[hybrid DFT (HSE06)] InBiTe2 (R-3m), (11-20) surface, 6.7 Å film (remark: doubtful: it includes the strain energy of another functional's geometry): surface energy per unit area = 0.39 J/m^2